First-principles data

G₀W₀@r2SCAN + r2SCAN relaxation energies run on C-type yttrium oxide, interstitial arsenic atom (As_{i}) (remark: a lower state may be missing; an unsure finite-size correction; the host's gap may be too narrow; not converged with the cell's size; not checked against measurements) finished: transition level above valence band (+5/+3) = 0.80 eV, transition level above valence band (+3/+1) = 3.10 eV
RPBE on PBEsol geometries run on cubic tungsten (Im-3m, #229), W monovacancy at a 90° (edge) 1/2⟨111⟩ dislocation, Burgers vector b = 1/2⟨111⟩, ξ = ⟨112⟩, glide on (110), linear defect density of 1 per 7.7 Å (remark: the same calculation in r2SCAN missed its lab check) finished: binding energy to the dislocation (positive if they attract) = 2.20 eV
HSE06 on r2SCAN geometries run on amorphous indium gallium zinc oxide with an atomic ratio of In:Ga:Zn = 2:1:1, O atom (neighbours Zn at 1.85 Å (which has 3 O), In at 2.07 Å (4 O), In at 2.17 Å (6 O); 3.17 Å from the defect) at an O vacancy (charge +1; the missing O was bonded to 1 In, 1 Ga and 1 Zn; nearest metals Ga at 1.6 Å, In at 2.3 Å, Zn at 2.6 Å, Ga at 3.4 Å and Zn at 3.5 Å) (remark: not checked against measurements; a learned potential made the glass; this form is never the stable one in HSE06) finished: isotropic ¹⁷O hyperfine coupling = -36.1 MHz, principal ¹⁷O hyperfine value (smallest in size) = -22.3 MHz, principal ¹⁷O hyperfine value (middle in size) = -23.1 MHz, principal ¹⁷O hyperfine value (largest in size) = -62.9 MHz
RPBE ΔSCF on r2SCAN+rVV10 geometries run on (110) surface of molybdenum with a 2×1 superstructure of oxygen in threefold hollows at half-monolayer coverage, C atom (bonded to H, 2 C and Hf; one of 5 alike) of intact adsorbed HfCp(NMe2)3, coverage 0.89 × 10¹⁴ cm⁻² (remark: its lab check passed, but had no case like this; at best metastable, as a reacted form is lower; the hole is probably overscreened in this small cell; a charge-transfer final state, so the main line may lie higher) finished: core-level C 1s binding energy (from the Fermi level, calibrated to one measured line) = 285.01 eV
rev-vdW-DF2 run on the reaction BO* → B* + O* on Ru/Si-terminated CsCl-type RuSi(110) (remark: not checked against measurements) finished: reaction energy (each species adsorbed separately) = 1.29 eV
HSE06+rVV10 on r2SCAN+rVV10 geometries run on one Ag atom on free-standing pristine monolayer GaS (remark: the same calculation in r2SCAN+rVV10 missed its lab check) finished: binding energy (at its deepest site, against the free atom, positive if bound) = 0.39 eV, energy relative to the free atom (at the transition state for passing through) = 0.81 eV
binary-encounter-Bethe (BEB) theory on Hartree-Fock orbitals with an ωB97M-V threshold run on gaseous CoCp(NH3), name: ammine(cyclopentadienyl)cobalt (remark: not checked against measurements; Hartree-Fock's electronic state may differ from DFT's) finished: total electron-impact ionization cross section at 50 eV = 15.6 Å², total electron-impact ionization cross section at 70 eV = 16.6 Å², total electron-impact ionization cross section at 100 eV = 16.3 Å², total electron-impact ionization cross section at 200 eV = 13.3 Å², total electron-impact ionization cross section at 500 eV = 8.14 Å², total electron-impact ionization cross section at 1000 eV = 5.04 Å²
rev-vdW-DF2 run on the reaction cyclo[CH(SiCl2)CHCHCHCH]* → (Cp)* + SiCl2* on Si-terminated NbSi2(10-12) finished: Si-C distance in the transition state (breaking bond) = 2.84 Å, magnitude of the transition state's imaginary frequency (rigid slab) = 58 cm-1, net Bader charge on the adsorbate in the transition state = -0.97 e, zero-point correction to the forward barrier = -0.07 eV
r2SCAN+rVV10 run on α-Al2O3(0001) (hydroxylated, bridging OH: 15.3 nm⁻²), band of the Mo-F stretch of F bonded to Mo (2 modes per cell) at the reacting site before the step O-MoF5* + H2O → O-MoF4(OH)* + HF (earlier: MoF6 binds at O-H and loses F as HF), cell area 1.4 nm² (remark: such values missed their lab check in r2SCAN+rVV10) finished: harmonic wavenumber (intensity-weighted mean) = 690 cm-1, harmonic wavenumber with D in place of H = 684 cm-1
ωB97M-V//ωB97X-D3(BJ) run on gas-phase DEA reaction ReS3 + e⁻ → ReS2⁻ + S (remark: not checked against measurements; unsure, as CCSD(T) disagrees) finished: thermochemical threshold energy at 0 K = 1.97 eV
rev-vdW-DF2 run on the reaction CN* → C* + N* on Si-terminated tetragonal WSi2(112) (remark: a much lower path may exist) finished: C-N distance in the transition state (breaking bond) = 2.02 Å, magnitude of the transition state's imaginary frequency (rigid slab) = 328 cm-1, net Bader charge on the adsorbate in the transition state = -3.45 e, zero-point correction to the forward barrier = -0.05 eV
transition-state theory on optB88-vdW//r2SCAN+rVV10 run on amorphous Si3N4, surface groups: 4.3 NH2/nm² + 4.3 NH/nm², (1-ethyl-1,4-cyclohexadiene)(ethylbenzene)ruthenium adsorbed on a full inhibitor layer of acetylacetone (enol) (bound by Hacac + NH2* → C5H7O2* + NH3; 3.4 per nm²), less one molecule per cell,, 1.16 nm² supercell (remark: not checked against measurements; one patch of a glass that a learned potential made; the slab has a lower form; with estimated vibrations) finished: Arrhenius activation energy of molecular desorption (250 °C) = 1.01 eV, log10 of the rate constant of molecular desorption in s⁻¹ (150 °C) = 7.0, log10 of the rate constant of molecular desorption in s⁻¹ (250 °C) = 9.3, log10 of the rate constant of molecular desorption in s⁻¹ (350 °C) = 10.9
HSE06 ΔSCF run on Si4O5N2 on Si(001), Si atom (bonded to 1 O at 1.65 Å and 3 Si at 2.35 to 2.37 Å; 4.1 Å from the defect's centre; 2.3 Å into the Si from the interface) at interstitial H (charge -1; 0.7 Å into the Si from the interface) in a stack (remark: atoms' shifts narrowly missed their lab check; one small model of the interface; the frozen core made Si's shifts 12% too large in test molecules) finished: core-level Si 2p binding-energy shift (relative to the same atom without the defect) = -0.29 eV
r²SCAN run on wurtzite-structure GaN with 8.33% of its cation sites occupied by Lu, (0001) growth plane, -3% biaxial strain, one quasi-random Ga44Lu4N48 simulation cell, free of domain walls (remark: not checked against measurements) finished: elastic constant C11 = 370 GPa, elastic constant C12 = 170 GPa, elastic constant C13 = 119 GPa, elastic constant C33 = 404 GPa, elastic constant C44 = 79 GPa
RPBE on r2SCAN+rVV10 geometries run on lone cobalt adatom on suspended monolayer 1H-MoTe2 with one oxygen dopant replacing an Te atom of the upper face (remark: the same calculation in r2SCAN+rVV10 missed its lab check) finished: binding energy (at its deepest site, against the free atom, positive if bound) = 2.32 eV, energy relative to the free atom (at the transition state for passing through) = -1.36 eV, energy relative to an adatom on the pristine sheet (at its deepest site) = -0.69 eV, energy relative to an adatom on the pristine sheet (at the transition state for passing through) = 0.27 eV
r2SCAN on r2SCAN+rVV10 geometries run on Ru(0001) surface with a 1/4 ML p(2×2) oxygen adlayer in hcp hollow sites, C atom (bonded to H, 2 C and Ru; one of 9 alike) of intact adsorbed RuCp2, coverage 0.99 × 10¹⁴ cm⁻² finished: Bader charge of C (ground state) = -0.11 e, range of the initial-state C 1s shifts over the like atoms (highest less lowest) = 0.13 eV
RPBE//rev-vdW-DF2 run on CH3C(N)N* on Cu(111) (remark: the same calculation in rev-vdW-DF2 missed its lab check) finished: formation energy (against CH4(g), NH3(g) and H2(g)) = 5.54 eV
HSE06 on r2SCAN geometries run on amorphous indium gallium zinc oxide with an atomic ratio of In:Ga:Zn = 4:1:1, In atom (neighbours O at 2.12, 2.14, 2.15 and 2.15 Å; H at 1.81 Å; nearest metal In at 3.17 Å; 1.81 Å from the defect) at interstitial H (charge -1; as H on metal; nearest metals In at 1.8 Å, In at 2.0 Å, In at 2.4 Å, In at 3.2 Å and In at 3.6 Å) (remark: such values missed their lab check, which had only other elements; a learned potential made the glass; the structure isn't a minimum in HSE06; usually not the lowest form at this charge; includes a lasting rearrangement of the glass; the sign means little, as η is near 1) finished: quadrupole coupling C_Q of ¹¹⁵In = 272 MHz, field-gradient asymmetry η = 0.98
LAK on r2SCAN geometries run on amorphous indium gallium zinc oxide with an atomic ratio of In:Ga:Zn = 3:1:2, O atom (bonded to 2 In and 2 Zn; 3.19 Å from the defect) at an O vacancy holding one H (charge -1; as H on metal; the missing O was bonded to 3 In and 1 Zn; nearest metals In at 1.7 Å, In at 2.1 Å, In at 2.5 Å, In at 2.7 Å and Zn at 3.7 Å) (remark: such values missed their lab check; a learned potential made the glass; it may ionize in a larger cell; metals trap two of the electrons, and in HSE06 such forms are almost never as stable as charge +1) finished: quadrupole coupling C_Q of ¹⁷O = -1.49 MHz
ωB97M-V//ωB97X-D3(BJ) run on gas-phase dissociative attachment (e + CF3OCF3 → CF3 + CF3O⁻), parent molecule: bis(trifluoromethyl) ether (remark: not checked against measurements) finished: thermochemical threshold energy at 0 K = 0.13 eV
r2SCAN + defect scattering theory run on cubic cobalt disilicide (Fm-3m, #225), rhenium on the silicon site (ReSi) (remark: not checked against measurements) finished: residual resistivity in the dilute limit = 16.3 μΩ cm per at.%
collision-limit rate theory on CCSD(T)//ωB97X-D3(BJ) run on protonolysis reaction CuCl(g) + HCOOH(g) → Cu(HCOO)(g) + HCl(g) (remark: the same calculation in ωB97M-V missed its lab check on rates; no saddle was found, and the real rate may be far lower; the pair may be trapped as a complex) finished: log10 of an upper bound on the rate constant in cm³ molecule⁻¹ s⁻¹ (100 °C, high-pressure limit) = -14.9, log10 of an upper bound on the rate constant in cm³ molecule⁻¹ s⁻¹ (200 °C, high-pressure limit) = -13.8, log10 of an upper bound on the rate constant in cm³ molecule⁻¹ s⁻¹ (300 °C, high-pressure limit) = -13.1, log10 of an upper bound on the rate constant in cm³ molecule⁻¹ s⁻¹ (400 °C, high-pressure limit) = -12.5
ωB97M-V//ωB97X-D3(BJ) run on gas-phase dissociative electron attachment e⁻ + Me-amd → CH3NC(CH3)N⁻ + CH3, parent molecule: the neutral radical of the N,N'-dimethylacetamidinato ligand (remark: not checked against measurements) finished: thermochemical threshold energy at 0 K = 1.40 eV
ωB97M-V without VV10//ωB97X-D3(BJ) run on gaseous BaMe, name: methylbarium finished: dipole moment = 2.89 D